compound; symmetry; case; theory; electron work function [eV]
TiSTe; P2/m; sheet, 1 layer; rVV10; 5.2